Simulation summary

Sn(Ga)–As(Ga) in GaAs (charge state +1) was studied in r2SCAN meta-GGA (remark: such values missed their lab check; one k-point can split like atoms by about 0.3 eV), where its initial-state As 3d core-level binding energy shift relative to the pristine crystal for an atom 1.8 Å from the defect center equals -0.11 eV, its initial-state As 3d core-level binding energy shift relative to the pristine crystal for an atom 2.1 Å from the defect center equals 1.26 eV, its As 3d binding-energy shift from the defect-free crystal in the initial-state approximation (average of 2 atoms 2.6 Å from the defect center) equals 0.59 eV, its initial-state As 3d core-level binding energy shift relative to the pristine crystal for an atom 3.5 Å from the defect center equals 0.56 eV, its As 3d binding-energy shift from the defect-free crystal in the initial-state approximation (average of 2 atoms 3.9 Å from the defect center) equals 0.44 eV and its initial-state As 3d core-level binding energy shift relative to the pristine crystal for an atom 5.0 Å from the defect center equals 0.19 eV.
Within optB88-vdW//rev-vdW-DF2, the elementary step AlH3(N(CH3)3)(ads) → AlH2(N(CH3)3)(ads) + H(ads) on Ru(0001) bearing a F precoverage of 11.8 nm⁻² (slab area 1.02 × 10⁻¹⁴ cm² per cell) (remark: the same calculation in rev-vdW-DF2 missed its lab check on clean surfaces' barriers; the saddle has no imaginary mode on a rigid slab; the saddle is mainly another motion than the bond's breaking; the clean surface's value is doubtful) is found to have a transition-state energy relative to that on the clean surface, both referenced to the gas phase of -0.35 eV.
Within DD-PBE0 on HSE06 geometries, Li on Ga's site next to S on N's site in wurtzite GaN (space group P63mc) (charge +1, spin 1, about Cs symmetry, nucleus: Ga with 4 N at 1.94 to 1.95 Å, 3.53 Å from the atom with the most spin, mean of 2 alike) is found to have an integrated spin magnetization in the atom's Voronoi volume of -0.002 electrons.
Within r2SCAN meta-GGA, Ni at the Σ17 (410) symmetric tilt grain boundary ([001] tilt axis) in fcc Cu (optimal segregation site, A = 0.79 nm² per solute atom) is found to have a shortest Ni–Cu interatomic distance involving the solute of 2.46 angstrom, a QTAIM charge of the Ni solute of -0.07 e and a Voronoi atomic volume of segregated Ni of 11.2 Å^3.
Within DD-r²SCAN, N on Si's site next to interstitial O in diamond cubic Si (space group Fd-3m) (net spin 0 μB at charge +1 and 1 μB at charge 0) (remark: such values missed their lab check) is found to have a lattice relaxation energy in charge state +1, starting from the relaxed structure of charge state 0 of 0.22 eV and a lattice relaxation energy in charge state 0, starting from the relaxed structure of charge state +1 of 0.62 eV.
Within HSE06 on r²SCAN geometries, rutile GeO2 (P42/mnm) containing 1.5×10²¹ cm⁻³ substitutional F on O sites (2.08% site fraction) (periodically repeated neutral dopants, lattice constants fixed at the undoped r2SCAN values, no SOC) (remark: not checked against measurements) is found to have a doping-induced valence band edge shift (aligned at the host cores) of -0.063 eV, a band-unfolding weight of the VBM state of 98 %, an atom-projected weight of F at the valence band edge EV of 0.2 %, a host-core-aligned shift of the conduction band minimum (CBM) with doping of -0.260 eV, a CBM spectral weight of 99 % and a CBM weight on F of 0.5 %.
The etch step (*O)2SiF2 + HF(g) + NH3(g) → (*O)SiF3 + *OH + NH3(g) (HF breaking the Si-O back bond, with NH3 as the proton's relay; once the site has reacted with 1 HF) on a-SiO2 with a free-OH surface coverage of 1.4 groups/nm² (attack on the 1.59 Å bond of the Si with pre-reaction bonds to F (1.58, 1.58 Å) and O (1.59, 1.61 Å), in a cell of 1.45 nm²) was studied in r²SCAN+rVV10 (remark: one patch of a glass that a learned potential made; one site of one small amorphous model; other bonds change too; the saddle may be that of another motion; the surface is metastable, as it has a lower form), where its zero-point correction to the activation barrier (from an intermediate) equals -0.09 eV and its ΔE_ZPE of the transition state vs. separated reactants equals 0.17 eV.
Within PBEsol on r²SCAN geometries, chromium interstitial in hydrogenated silicon nitride glass (SiN:H), 20 at.% hydrogen (defect charge 0, ensemble average over cells) (remark: not checked against measurements; the glass is a bond-switching model; a lower path may be missing; the guest binds to a flaw of the glass in some cells) is found to have a barrier for 10 Å migration out of its deepest site of 2.51 eV.